Calculated properties

formula & symmetry & case & theory & remark & energy of substitution [eV] \\
\hline
HfZr$_{3}$O$_{8}$ & Pmm2 & Y substitutional on Zr (Y$_{\mathrm{Zr}}$) (site 2 of 2), 1 out of 6 & DFT (PBEsol) & - & 2.21 \\
ScAlCl$_{6}$ & R-3 & Hg substitutional on Al (Hg$_{\mathrm{Al}}$), 1 out of 4 & PET-OMat-S (machine-learned potential) & - & 4.57 \\
InGa$_{3}$Se$_{3}$S & P3m1 & Pb substitutional on In (Pb$_{\mathrm{In}}$), 1 in every 4, with +2% equibiaxial strain parallel to (0001) in the ordered crystal's frame & r2SCAN+rVV10 & doubtful: it includes the strain energy of another functional's geometry & 1.64 \\
GeBiSb$_{3}$Se$_{7}$ & P3m1 & Sn substitutional on Sb (Sn$_{\mathrm{Sb}}$) (site 2 of 3), 1 out of 12 & r2SCAN+rVV10 & - & -0.15 \\